DFT (PBE) gives TiWO5 (Pmn21) a CBM effective mass of 0.81 mₑ. DFT (PBE) gives CsRb₃Cl₄ (Im3̄m, no. 229) a CBM effective mass of 0.37 mₑ. PBE+D3(BJ) gives a sheet of HfS3 (P21/m) (1 layer) a CBM effective mass of 0.42 mₑ. DFT-LDA gives Ga5PAs4 (R3m) (remark: doubtful: the gap is so narrow that the bands may be inverted) a CBM effective mass of 0.02 mₑ. PBE+D3(BJ) predicts that a nanosheet of Sn₇ZnO₈ (Cm, no. 8) (thickness 1 layer) (remark: doubtful) has a CBM effective mass of 2.22 mₑ. DFT (r2SCAN) gives CsKAgSbCl₆ (F4̄3m, no. 216) a CBM effective mass of 0.36 mₑ. GLLB-SC gives MgZnSnGeN₄ (P1, no. 1) a CBM effective mass of 0.19 mₑ. vdW-DF2 gives a nanosheet of tungstenite (tungsten disulphide) (P6₃/mmc, no. 194) (thickness 1 layer) a CBM effective mass of 0.35 mₑ. r2SCAN+D4 gives MgZnF₄ (I4₁md, no. 109) a CBM effective mass of 0.51 mₑ. DFT (PBEsol) predicts that CSiO₄ (C222₁, no. 20) has a CBM effective mass of 0.74 mₑ. PBE+D3(BJ) gives a nanosheet of platinum(IV) sulfide (PtS₂) (P3̄m1, no. 164) (thickness 1 layer) a CBM effective mass of 0.39 mₑ. r2SCAN+rVV10 gives BiSbSTe₂ (R3m, no. 160) a CBM effective mass of 0.10 mₑ. r2SCAN+D3(BJ) predicts that selenium disulphide (SeS₂) (C2, no. 5) (remark: doubtful) has a CBM effective mass of 0.37 mₑ. rVV10 predicts that lutetium(III) sulfide (Lu₂S₃) (R3̄c, no. 167) (remark: doubtful) has a CBM effective mass of 0.93 mₑ. DFT-LDA gives Y₃BiCl₁₂ (Im3̄m, no. 229) a CBM effective mass of 0.47 mₑ. PBE+D3(BJ) predicts that SnSSe (P3m1, no. 156) has a CBM effective mass of 0.32 mₑ.